* SSn4Sr2Te5 in C2/m: SOGGA (remark: doubtful: it includes the strain energy of another functional's geometry) ΔE_mix vs. Immm SrSn2Te3 and Immm SrSn2S3 12.64 meV atom⁻¹